solid Cr(C5H4Me)2, molecular crystal, space group P21/c, Z = 4 in the primitive cell by PBE0-D4//rev-vdW-DF2 (remark: the same calculation in rev-vdW-DF2 missed its lab check on differences between like compounds) => static-lattice sublimation energy 82.6 kJ/mol, ΔH_sub(298 K) estimated as ΔE_static − 2RT 77.7 kJ/mol, D4 London dispersion contribution to the sublimation energy (no vibrations) 89.2 kJ/mol
an adlayer of atomic O on Ir(211), 1.09 nm² cell by rev-vdW-DF2 => eΦ at an adsorbate coverage of 0.9 per nm² 5.70 eV, adsorbate Bader charge, averaged over the adlayer, at 0.9 adsorbates/nm² -0.75 e, eΦ at an adsorbate coverage of 3.7 per nm² 6.24 eV, adsorbate Bader charge, averaged over the adlayer, at 3.7 adsorbates/nm² -0.72 e, eΦ at an adsorbate coverage of 5.5 per nm² 6.39 eV, adsorbate Bader charge, averaged over the adlayer, at 5.5 adsorbates/nm² -0.72 e
a-InGaZnO₄ model prepared by cooling at 270 K/ps, Ga atom (neighbours O at 1.84, 1.87 and 1.87 Å; nearest metal Zn at 3.16 Å; 1.81 Å from the defect) with the most spin in its sphere at an O vacancy (charge +1; the missing O was bonded to 1 In, 1 Ga and 2 Zn; nearest metals Ga at 1.8 Å, In at 2.1 Å, Zn at 2.3 Å, Zn at 2.5 Å and In at 3.6 Å) by r2SCAN meta-GGA (remark: not checked against measurements; a learned potential made the glass; this method's Ga and In couplings were 30 to 70% too small in two measured radicals; the isotropic part lacks core polarization; this form is never the stable one in HSE06) => ⁶⁹Ga isotropic HFC constant 1424 MHz, ⁶⁹Ga hyperfine tensor principal component with the smallest absolute value 1368 MHz, principal ⁶⁹Ga hyperfine coupling constant of intermediate magnitude 1373 MHz, largest-magnitude principal value of the ⁶⁹Ga hyperfine tensor 1531 MHz
acid dissociation [Mg(H₂O)₆]²⁺ ⇌ [Mg(OH)(H₂O)₅]⁺ + H⁺ in water by PBE0-D3(BJ)/SMD//B3LYP-D4 with no outer waters and a literature proton hydration energy (remark: the same calculation in ωB97M-V/SMD missed its lab check; the method's mean absolute error on like measurements is 4.1 log units) => acid ionization constant (pK_a) at 25 °C 13.0
monoclinic (P21/c) HfO2 with Lu on 3.12% of the cation sites and Ta on 3.12% of the cation sites, stress-free, one quasi-random Hf30LuTaO64 cell by r2SCAN+rVV10 => mean Z* of Lu 3.85 e, mean Z* of Hf 5.15 e, mean Z* of Ta 6.16 e, mean Z* of O -2.57 e
pair of neutral Ti and Zr atoms in vacuum, CM-frame energies, classical scattering off the repulsive wall of the lowest electronic state found by scalar-relativistic CCSD(T) (remark: not checked against measurements; less sure, as one determinant describes the pair poorly) => σ_m at 100 eV 3.89 Å², σ_m at 300 eV 2.44 Å², σ_m at 1000 eV 1.31 Å², σ_m at 3000 eV 0.647 Å²
elementary step Hf(NH)Br₂* → HfBr₂* + NH* on HfN(100) with mixed Hf/N termination by harmonic transition-state theory on r2SCAN+rVV10//rev-vdW-DF2 (remark: the same calculation in rev-vdW-DF2 missed its lab check on barriers; the program warned about an electronic state) => log₁₀ of the forward rate constant k_f (s⁻¹) at 200 °C -9.3, log₁₀ of the forward rate constant k_f (s⁻¹) at 300 °C -5.4, log₁₀ of the forward rate constant k_f (s⁻¹) at 400 °C -2.6, common logarithm of the rate constant of the back reaction in s⁻¹ per site, at 300 °C and unit coverages 6.9
gaseous Al(EtCp)⁺, doublet, cation of: (ethylcyclopentadienyl)aluminium by ωB97X-D3(BJ) => Al Hirshfeld charge 0.60 e, total Hirshfeld charge of the C2H5C5H4 fragment 0.40 e, Hirshfeld spin population on the Al atom 0.86, Hirshfeld spin population on the ethylcyclopentadienyl ligand 0.14